Formula & Symmetry & Functional & Remark & S (undoped, 300 K) [uV/K] & S (undoped, 600 K) [uV/K] & S (undoped, 900 K) [uV/K] \\
\hline
SrGa2Te4 & I422 & r²SCAN with spin–orbit coupling & The undoped crystal's own electrons and holes change the coefficient by 10 μV/K or more up to 10¹⁸ per cm³ at 600 K and up to 10¹⁹ at 900 K, and the second set's often at heavier doping and lower temperature too. Those values, of which some even have their sign reversed, hang on the gap, and on giving electrons and holes the same relaxation time. r2SCAN usually makes a gap too narrow. HSE06 gives these bands a gap of 0.71 eV & -212 & -164 & -136 \\